r2SCAN + T-matrix and Boltzmann transport predicts that Na(Ga) in hexagonal gallium nitride (net charge -2 per defect, number density 1 x 10^20/cm^3, scattering by free charge carriers excluded) (remark: this method missed its lab check on dopants that give free carriers; the defect's scattering is probably a little low) has a 300 K lattice thermal conductivity k_⊥c of 134 W/m·K and a lattice contribution to the thermal conductivity in the c direction at room temperature of 129 W/m·K.
r2SCAN+rVV10 gives Sr-doped tetragonal (P42/nmc) Hf0.5Zr0.5O2 with Sr on 6.25% of cation sites and compensating vacancies on 3.12% of O sites (in-plane cell vectors of the polar phase's (111) plane scaled by 0% biaxial strain, own orientation of lowest energy, one special quasi-random Hf15Zr15Sr2O62 cell) (remark: the tetragonal cell is distorted, and is tetragonal only on average) an effective coordination of Sr atoms of 7.3, an average bond length of Sr of 2.495 Å, an effective coordination of Hf atoms of 6.7, an average bond length of Hf of 2.134 Å, an effective coordination of Zr atoms of 6.7 and an average bond length of Zr of 2.155 Å.